## CaHf₃S₆ in C2/m
r2SCAN+rVV10 results
atomic volume: 22.1 Å^3/atom

## Nb6PtPb in F4132
r2SCAN results
theoretical Eg: 0.00 eV